First-principles data

According to r2SCAN+rVV10, BaIn2Te4 (Cccm) (at 600 K) has a lattice thermal conductivity along the a axis within a single 100 nm grain of 0.79 W/mK, a b-axis lattice thermal conductivity of a single 100 nm grain of 0.52 W/mK and a lattice thermal conductivity along the c axis within a single 100 nm grain of 0.48 W/mK.
At the r2SCAN+rVV10 level, GeS2 (P42/nmc) (at 300 K) shows a lattice thermal conductivity along the a axis within a single 100 nm grain of 24 W/mK, a b-axis lattice thermal conductivity of a single 100 nm grain of 24 W/mK and a lattice thermal conductivity along the c axis within a single 100 nm grain of 0.71 W/mK.
At the DFT (r2SCAN) level, MgBeS2 (Cm) (at 600 K) shows a lattice thermal conductivity along the a axis within a single 100 nm grain of 5.2 W/mK, a b-axis lattice thermal conductivity of a single 100 nm grain of 8.6 W/mK and a lattice thermal conductivity along the c axis within a single 100 nm grain of 6.0 W/mK.
At the r2SCAN+U level, CuNi2TeO6 (P1) (at 600 K) shows a lattice thermal conductivity along the a axis within a single 100 nm grain of 3.3 W/mK, a b-axis lattice thermal conductivity of a single 100 nm grain of 3.0 W/mK and a lattice thermal conductivity along the c axis within a single 100 nm grain of 3.1 W/mK.
According to DFT (r2SCAN), CsGa3(SeO3)2F6 (P63mc) (at 600 K) has a lattice thermal conductivity along the a axis within a single 100 nm grain of 1.5 W/mK, a b-axis lattice thermal conductivity of a single 100 nm grain of 1.5 W/mK and a lattice thermal conductivity along the c axis within a single 100 nm grain of 0.59 W/mK.
According to DFT (r2SCAN), O6 Rh1 Y3 (R-3, #148) (at 600 K) has a lattice thermal conductivity along the a axis within a single 100 nm grain of 4.5 W/mK, a b-axis lattice thermal conductivity of a single 100 nm grain of 4.5 W/mK and a lattice thermal conductivity along the c axis within a single 100 nm grain of 3.0 W/mK.
According to r2SCAN+rVV10, F2 O6 P2 Ti1 (P-3, #147) (at 300 K) has a lattice thermal conductivity along the a axis within a single 100 nm grain of 3.9 W/mK, a b-axis lattice thermal conductivity of a single 100 nm grain of 3.9 W/mK and a lattice thermal conductivity along the c axis within a single 100 nm grain of 0.81 W/mK.
According to DFT (r2SCAN), Hf2 O6 Ti1 (P42/mnm, #136) (at 300 K) has a lattice thermal conductivity along the a axis within a single 100 nm grain of 5.0 W/mK, a b-axis lattice thermal conductivity of a single 100 nm grain of 5.0 W/mK and a lattice thermal conductivity along the c axis within a single 100 nm grain of 5.4 W/mK.